First-principles data

Within r²SCAN, tetragonal (P42/nmc) HfO2 with Lu on 6.25% of the cation sites and compensating vacancies on 1.56% of the O sites (clamped to the polar phase's (111) plane at -2% biaxial strain, in its own lowest orientation, one quasi-random Hf30Lu2O63 cell) (remark: not checked against measurements; the tetragonal cell is distorted, and is tetragonal only on average) is found to have a one third of the trace of the optical dielectric tensor of 4.61.
Within r2SCAN+rVV10, monoclinic (P21/c) ZrO2 with Mg on 6.25% of the cation sites and Nb on 12.5% of the cation sites (stress-free, one quasi-random Zr26Nb4Mg2O64 cell) (remark: not checked against measurements) is found to have a one third of the trace of the optical dielectric tensor of 4.98.
the tetragonal polymorph of Hf₀.₅Zr₀.₅O₂ (P42/nmc) with 9.38% of its cation sites taken by Al and 9.38% by V (fully relaxed, single Hf₁₃Zr₁₃Al₃V₃O₆₄ SQS) was studied in r2SCAN+rVV10 (remark: not checked against measurements; the tetragonal cell is distorted, and is tetragonal only on average), where its one third of the trace of the optical dielectric tensor equals 4.97.
Within PBEsol, tetragonal (P42/nmc) HfO2 with Ho on 12.5% of the cation sites and compensating vacancies on 3.12% of the O sites (stress-free, one quasi-random Hf28Ho4O62 cell) (remark: not checked against measurements; the tetragonal cell is distorted, and is tetragonal only on average; the cell is held, and may deform if free) is found to have a one third of the trace of the optical dielectric tensor of 5.04.